First-principles data

EAM (force field) run on PtNiCu2 (#139) finished: ΘD (elastic) = 308.4 K